Simulation summary

Q: What does r²SCAN give for NbFeRh₆ (P4/mmm, no. 123)?
A: The niobium electric field gradient (Vzz) is -1.58 ×10²¹ V/m², the asymmetry parameter of the electric field gradient at Nb is 0.00, the magnitude of the Nb quadrupole coupling constant is 12.2 MHz, the highest-frequency Nb NQR line is 2.04 MHz, the iron electric field gradient (Vzz) is 0.54 ×10²¹ V/m² and the asymmetry parameter of the electric field gradient at Fe is 0.00.

Q: What does r²SCAN+rVV10 give for Cd(NO3)2·4H2O (Fdd2)?
A: The nitrogen electric field gradient (Vzz) is -0.39 ×10²¹ V/m², the asymmetry parameter of the electric field gradient at N is 0.93, the magnitude of the N quadrupole coupling constant is 0.193 MHz, the highest-frequency N NQR line is 0.189 MHz, the cadmium electric field gradient (Vzz) is 8.10 ×10²¹ V/m² and the asymmetry parameter of the electric field gradient at Cd is 0.11.

Q: What does r²SCAN give for ScAu2In2 (Pmmn)?
A: The CIE L* is 82, the a* (CIELAB colour) is 1, the b* is 5 and the C* (CIELAB color) is 5.

Q: What does r²SCAN give for Rb2ReO2F4 (C2/m)?
A: The atomic volume is 16.5 Å³/atom.